First-principles data

1. Ge3Si (space group P-3m1, #164), biaxially strained by +2% in the (11-20) plane: r²SCAN volume 22.8 Å³ per atom
2. Sn2S3Se (space group P3m1): PBE+D3(BJ) volume 23.3 Å³ per atom
3. Zr2InB (space group P63/mmc, #194): MACE-MPA-0 (machine-learned potential) volume 19.3 Å³ per atom
4. NbW (space group P3m1, #156): PET-OMAD-S (machine-learned potential) volume 17.1 Å³ per atom
5. Au3CuI4 (space group R-3m, #166): PBE volume 26.6 Å³ per atom
6. LiNiGa2 (space group Fm-3m, #225): vdW-DF2 volume 14.7 Å³ per atom
7. Sc2InGaO6 (space group R3, #146), 46% unlike-species pairs, R3 ordering: MACE-MPA-0 (machine-learned potential) volume 11.8 Å³ per atom
8. AuCuSn2 (space group Pmma, #51), [010] axis strained uniaxially by +3%: SevenNet-0 (machine-learned potential) volume 21.7 Å³ per atom
9. BaCd3O4 (space group Pm-3m, #221): MACE-MPA-0 (machine-learned potential) volume 15.8 Å³ per atom
10. ScGaAl2O6 (space group R3): MACE-MPA-0 (machine-learned potential) volume 9.7 Å³ per atom
11. In4Se3S (space group P3m1, #156): PBE+D3(BJ) volume 28.3 Å³ per atom
12. GaAl3N4 (space group P-4m2, #115), external pressure of 20 GPa: r²SCAN volume 9.8 Å³ per atom